Simulation summary

When In<sub>2</sub>Al<sub>2</sub>P<sub>3</sub>As in Pm, #6 is calculated with AM05, the calculated largest energy gap near the Fermi level is 1.043 eV and the calculated energy gap between occupied and unoccupied states is 1.043 eV. When α-cristobalite silica is calculated with PBEsol, the cell length a is 5.046 Å, the lattice constant c is 7.036 Å, the density is 2.227 g/cm^3, the mean nearest-neighbour distance is 1.620 Å and the shortest interatomic contact is 1.620 Å. Experiment gives it a = 4.969, c = 6.925 Å (α-cristobalite) and a density of 2.26 g/cm³ (cristobalite, X-ray density, phase in fly ash sintered at 1200 C, X-ray diffraction).